Computed values

| formula | symmetry | system | theory | result |
|---|---|---|---|---|
| Pt5Ge2 | C2/c | H_i center | DFT-r2SCAN | total magnetic moment of the cell with one extra H atom relative to the pristine cell 0.00 μ_B |
| Zn5Be16Pd3 | P-43m | H_i center | DFT-r2SCAN | total magnetic moment of the cell with one extra H atom relative to the pristine cell 0.00 μ_B |
| PtNi6Ge | Fm-3m | H_i center | DFT-r2SCAN | total magnetic moment of the cell with one extra H atom relative to the pristine cell -1.19 μ_B; total moment difference M_tot(host) − M_tot(host + one H atom) 1.19 μ_B |
| InMg3Te4 | Pm-3m | H_i center | DFT-r2SCAN | total magnetic moment of the cell with one extra H atom relative to the pristine cell 0.00 μ_B |